Compound  Symmetry  System  measured  Theory  Remark  Ionization energy [eV]
SnS(001) slab  P4/nmm  film 5.7 angstroms in thickness  SnS (Pnma): ionisation energy 4.71 eV (single crystal, 300 K, XPS)  r²SCAN  -  4.7
PbFe2SnO6(110) slab  Pmn2_1  film 8.9 angstroms in thickness  -  HSE  not the ground state  5.9
MgCdTe2  Pmc21  (110) surface, 15.8 Å film  -  BLYP+D3(BJ)  -  5.3
GaAl4As3Sb2(100) slab  I-4m2  film 4.2 angstroms in thickness  -  HISS  -  5.8
In2Ga2SSe3  Pm  atomically thin sheet, 1-layer  -  PBEsol+D3(BJ)  doubtful  5.9
Hf5S5Se3Te2  Cm  atomically thin sheet, 2L  -  r2SCAN+D3(BJ)  -  5.2
Pt2S3Se  -  neutral sulfur-site vacancy (site 1 of 3) in a sheet, cell size N_atoms = 36  -  HSE  doubtful  5.9
Cd2ZnSeTe2(010) slab  Cmc2_1  film 11.4 angstroms in thickness  -  WC  -  5.5